transition-state theory on ωB97M-V//r2SCAN+rVV10 run on amorphous Al2O3 with 7.2 OH per nm², reaction Mo(cht)(CO)3 → Mo(cht)(CO)2* + CO (Mo(cht)(CO)3 = tricarbonyl(cycloheptatriene)molybdenum) at a full inhibitor layer of acetylacetone (enol) (bound by Hacac + OH* → C5H7O2* + H2O; 3.6 per nm²), 1.11 nm² cell, gas at 10 Pa (remark: not checked against measurements; a surface atom is drawn up, over an unknown barrier; an unconfirmed saddle; one patch of a glass that a learned potential made; the slab has a lower form; with estimated vibrations) finished: lg(k/s⁻¹) for the reaction starting from the adsorbed state, 250 °C = -12.1
ωB97M(2)//PBE0-D3(BJ) run on gas-phase reaction AuMe(NMe3) → AuMe + NMe3 (remark: this method missed its lab check) finished: bond dissociation energy at 298 K (as an enthalpy) = 144.6 kJ mol⁻¹
harmonic transition-state theory on rev-vdW-DF2 run on the reaction NBN* → BN* + N* on Rh(211) (remark: this method missed its lab check on barriers; the barrier may be too low, as DFT didn't follow the whole path) finished: 200 °C forward rate constant, log10(k/s⁻¹) = 6.5, 300 °C forward rate constant, log10(k/s⁻¹) = 7.6, 400 °C forward rate constant, log10(k/s⁻¹) = 8.4, log10 of the backward rate constant in site⁻¹ s⁻¹ at 300 °C and unit coverages = 2.8
r²SCAN run on amorphous InGaZnO4 with a low mass density of 5.24 g cm⁻³, O atom (bonded to 1 In, 1 Ga and 1 Zn; to 2 In, 1 Ga and 1 Zn without the defect; 2.74 Å from the defect) at an O vacancy holding one H (charge +1; as H on metal; the missing O was bonded to 1 In, 2 Ga and 1 Zn; nearest metals Ga at 2.0 Å, Ga at 2.0 Å, Zn at 2.1 Å, In at 2.4 Å and Zn at 3.7 Å) (remark: such values missed their lab check; a learned potential made the glass; the structure isn't a minimum in HSE06) finished: C_Q (e²qQ/h) of ¹⁷O = 4.49 MHz, η (EFG) = 0.47
CCSD(T)//ωB97X-D3(BJ) run on electron-impact dissociative attachment of CHCl2I gas forming CCl2I and H⁻ (remark: not checked against measurements) finished: thermodynamic threshold energy at 0 K = 3.20 eV
LDA run on calcium-doped TiO2 anatase with interstitial hydrogen (1 Ca in place of Ti and 2 H_int in 8 formula units), lowest-energy configuration found, zero stress, space group P1, axes of the ideal anatase cell with a ≤ b (remark: the same calculation in r2SCAN+rVV10 missed its lab check) finished: soft-mode frequency (E ∥ a) = 281 cm⁻¹, soft-mode frequency (E ∥ b) = 148 cm⁻¹, soft-mode wavenumber along c = 265 cm⁻¹, soft-mode fraction of the ionic dielectric tensor component ε_ion,aa = 0.16, soft-mode fraction of the ionic dielectric constant along b = 0.20, soft-mode fraction of the ionic dielectric constant along c = 0.20
rev-vdW-DF2 run on Si(100)-(2×1) with 0.5 ML NH2 and 0.5 ML H (one of each on every dimer, NH2 all on one side of the row), band of the antisymmetric Hf-Cl stretch of Cl bonded to Hf (mixed with the motion of the slab's own bonds; one mode per cell) at the reacting site after the step N-H* + HfCl4 → N-HfCl3* + HCl, lateral cell size 1.2 nm² (remark: not checked against measurements; the product may have lower forms; less sure, as it couples to atoms that were held) finished: IR intensity per cell from the dynamic dipole normal to the surface = 1.6 km/mol
RPBE//rev-vdW-DF2 run on CH3CNC/Ru(0001) (remark: the same calculation in rev-vdW-DF2 missed its lab check) finished: formation energy relative to CH4(g), NH3(g) and H2(g) = 4.81 eV